Simulation summary

- trigonal MoZrTeSeS2 in P-3m1: rev-vdW-DF2 D_calc 5.60 g/cc, formation energy with respect to competing phases 46 meV/atom, DOS at the Fermi level 0.10 per eV per atom
- rhombohedral Zn3RuSc2 in R-3m: r2SCAN D_calc 6.62 g/cc, formation energy with respect to competing phases 6 meV/atom, DOS at the Fermi level 0.55 per eV per atom
- Mg4Al2Te7 in C2: r2SCAN D_calc 3.98 g/cc, formation energy with respect to competing phases 17 meV/atom, energy of cohesion 3.16 eV/atom
- rhombohedral NiLaO in R-3m: r2SCAN D_calc 6.72 g/cc, formation energy with respect to competing phases 149 meV/atom, energy of cohesion 5.82 eV/atom
- NaSiB6 in Imma: r2SCAN+rVV10 D_calc 2.56 g/cc, formation energy with respect to competing phases 82 meV/atom, energy of cohesion 5.50 eV/atom
- monoclinic MoGd2O6 in C2/c: r2SCAN D_calc 7.06 g/cc, formation energy with respect to competing phases -51 meV/atom, energy of cohesion 6.56 eV/atom
- orthorhombic NiCa2O4 in Pbam: r2SCAN D_calc 4.17 g/cc, formation energy with respect to competing phases 81 meV/atom, energy of cohesion 5.10 eV/atom
- Mn2ZrAl in Fm-3m: r2SCAN D_calc 5.87 g/cc, formation energy with respect to competing phases 125 meV/atom, energy of cohesion 4.14 eV/atom, DOS at the Fermi level 0.76 per eV per atom